r²SCAN+rVV10 predicts that C$_5$H$_7$Cl$_2$NO$_2$ in P2$_1$/c, monoclinic has a nearest-neighbour H–Cl distance of 2.03 Å. DFT-r2SCAN predicts that HfVB$_3$ in Cmcm, orthorhombic has a shortest B–B distance of 1.79 Å, a nearest-neighbour V–B distance of 2.28 Å and a nearest-neighbour Hf–B distance of 2.44 Å. r²SCAN+rVV10 predicts that PbGaCl$_3$ in C2/m, monoclinic has a nearest-neighbour Ga–Cl distance of 2.74 Å and a nearest-neighbour Pb–Cl distance of 2.90 Å. r²SCAN+rVV10 gives La$_4$ScS$_7$ in Cm, monoclinic a nearest-neighbour Sc–S distance of 2.57 Å and a nearest-neighbour La–S distance of 2.77 Å. DFT-r2SCAN gives Zr$_6$FeRh$_5$ in Cmmm, orthorhombic a nearest-neighbour Zr–Fe distance of 2.80 Å and a nearest-neighbour Zr–Rh distance of 2.81 Å. DFT-r2SCAN gives Y$_3$Ir$_2$PdIn$_2$Sn in Amm2, orthorhombic a nearest-neighbour Pd–Sn distance of 2.73 Å, a nearest-neighbour Pd–In distance of 2.77 Å, a nearest-neighbour Ir–Sn distance of 2.81 Å and a nearest-neighbour Y–Ir distance of 2.98 Å. DFT-r2SCAN predicts that Zr$_3$GeO in Cmcm, orthorhombic has a nearest-neighbour Zr–O distance of 2.23 Å and a nearest-neighbour Zr–Ge distance of 2.74 Å. DFT-r2SCAN predicts that Y$_4$GaSn$_3$ in Pmm2, orthorhombic has a nearest-neighbour Ga–Sn distance of 2.82 Å, a shortest Sn–Sn distance of 2.97 Å, a nearest-neighbour Y–Ga distance of 3.03 Å and a nearest-neighbour Y–Sn distance of 3.09 Å. DFT-r2SCAN gives ScPdP in P2$_1$/m, monoclinic a nearest-neighbour Pd–P distance of 2.43 Å and a nearest-neighbour Sc–P distance of 2.66 Å. r²SCAN+U predicts that CaMnMo$_2$O$_8$ in I$\bar{4}$m2, tetragonal has a nearest-neighbour Mo–O distance of 1.76 Å, a nearest-neighbour Mn–O distance of 2.24 Å and a nearest-neighbour Ca–O distance of 2.27 Å. DFT-r2SCAN gives LaAu$_3$Bi in Cmcm, orthorhombic a shortest Au–Au distance of 2.71 Å, a nearest-neighbour Au–Bi distance of 2.99 Å and a nearest-neighbour La–Au distance of 3.26 Å. r²SCAN+rVV10 gives NbTe4Br in C2/c a shortest Te–Te distance of 2.81 Å, a nearest-neighbour Nb–Te distance of 2.85 Å and a nearest-neighbour Te–Br distance of 2.99 Å. r²SCAN+U gives CaCd$_2$NpO$_6$ in R3, rhombohedral a nearest-neighbour Np–O distance of 2.07 Å, a nearest-neighbour Cd–O distance of 2.22 Å and a nearest-neighbour Ca–O distance of 2.29 Å. r²SCAN+U gives ZnMn$_2$(PO$_4$)$_2$·H$_2$O in P2$_1$/c, monoclinic a nearest-neighbour H–O distance of 0.97 Å, a nearest-neighbour P–O distance of 1.54 Å, a nearest-neighbour Zn–O distance of 1.95 Å and a nearest-neighbour Mn–O distance of 2.14 Å. DFT-r2SCAN predicts that Ac$_2$In(SH)S$_4$ in Cmc2$_1$, orthorhombic has a nearest-neighbour H–S distance of 1.35 Å, a nearest-neighbour In–S distance of 2.51 Å and a nearest-neighbour Ac–S distance of 2.99 Å. DFT-r2SCAN predicts that SrBiNbO$_6$ in P$\bar{3}$1c, trigonal has a nearest-neighbour Nb–O distance of 2.00 Å, a nearest-neighbour Bi–O distance of 2.10 Å and a nearest-neighbour Sr–O distance of 2.57 Å. DFT-r2SCAN gives Sr$_5$Sn$_4$ in C2/m, monoclinic a shortest Sn–Sn distance of 2.95 Å and a nearest-neighbour Sr–Sn distance of 3.35 Å. DFT-r2SCAN gives LaCe$_2$Pd$_4$Si$_4$ in Immm, orthorhombic a nearest-neighbour Pd–Si distance of 2.42 Å, a shortest Si–Si distance of 2.43 Å, a nearest-neighbour Ce–Si distance of 3.18 Å and a nearest-neighbour La–Pd distance of 3.22 Å. DFT-r2SCAN predicts that Sr2MgNi3Sn4 in P-4m2 has a nearest-neighbour Ni–Sn distance of 2.56 Å, a nearest-neighbour Mg–Sn distance of 2.76 Å and a nearest-neighbour Sr–Sn distance of 3.40 Å. DFT-r2SCAN predicts that gamma-Na$_2$MoO$_4$ has a nearest-neighbour Mo–O distance of 1.77 Å and a nearest-neighbour Na–O distance of 2.29 Å. r²SCAN+U gives Na$_2$AgNiO$_4$ in P2/m, monoclinic a nearest-neighbour Ni–O distance of 1.93 Å, a nearest-neighbour Ag–O distance of 2.00 Å and a nearest-neighbour Na–O distance of 2.30 Å. r²SCAN+rVV10 predicts that Ba$_6$As$_3$N in R$\bar{3}$, rhombohedral has a nearest-neighbour Ba–N distance of 2.77 Å and a nearest-neighbour Ba–As distance of 3.22 Å. r²SCAN+rVV10 gives NaHgAlCl6 in C2 a nearest-neighbour Al–Cl distance of 2.14 Å, a nearest-neighbour Hg–Cl distance of 2.29 Å and a nearest-neighbour Na–Cl distance of 2.70 Å. DFT-r2SCAN gives Y$_3$Au$_4$Al$_2$ in Amm2, orthorhombic a nearest-neighbour Au–Al distance of 2.62 Å, a shortest Au–Au distance of 2.96 Å and a nearest-neighbour Y–Au distance of 2.96 Å.